Simulation summary

PBEsol run on Co2ZnAl3 (P4/mmm), (101) surface plane, 5.5 Å thin film finished: ⟨dNN⟩ = 2.393 Å, extent of the slab's atomic coordinates along the surface normal = 4.757 Å, min. internuclear distance = 2.353 Å
r²SCAN run on Mn (manganese) (P63/mmc), (0001) surface plane, 4.0 Å thin film finished: ⟨dNN⟩ = 2.281 Å, extent of the slab's atomic coordinates along the surface normal = 1.785 Å, min. internuclear distance = 2.281 Å
r²SCAN run on Fe2Al (I41/amd), (110) surface plane, 6.3 Å thin film finished: ⟨dNN⟩ = 2.475 Å, extent of the slab's atomic coordinates along the surface normal = 5.308 Å, min. internuclear distance = 2.396 Å
r²SCAN run on TaV4Ga3 (Immm), (010) surface plane, 10.3 Å thin film finished: ⟨dNN⟩ = 2.598 Å, extent of the slab's atomic coordinates along the surface normal = 8.300 Å, min. internuclear distance = 2.497 Å
r²SCAN run on Sc4InGaN2 (P-6m2), (11-20) surface, 4.8 Å film finished: ⟨dNN⟩ = 2.292 Å, extent of the slab's atomic coordinates along the surface normal = 3.246 Å, min. internuclear distance = 2.027 Å
r²SCAN run on CoPdSb2 (P-3m1), (10-10) surface, 6.8 Å film finished: ⟨dNN⟩ = 2.549 Å, extent of the slab's atomic coordinates along the surface normal = 5.469 Å, min. internuclear distance = 2.516 Å
r²SCAN run on PtPd3P (C2/m), (100) surface plane, 10.9 Å thin film finished: ⟨dNN⟩ = 2.358 Å, extent of the slab's atomic coordinates along the surface normal = 9.608 Å, min. internuclear distance = 2.265 Å
r²SCAN run on Ru4RhNi (P3m1), (11-20) surface, 5.3 Å film (remark: doubtful) finished: ⟨dNN⟩ = 2.515 Å, extent of the slab's atomic coordinates along the surface normal = 3.951 Å, min. internuclear distance = 2.404 Å